PdNi4Cu4 (No. 139) by r²SCAN+rVV10 => electronic DOS in a window of about ±0.2 eV centered on the Fermi energy 0.760 states/eV per atom, spin polarisation of the electronic states near the Fermi level -55.87 %, largest single-site spin moment (m_max) 0.572 μ_B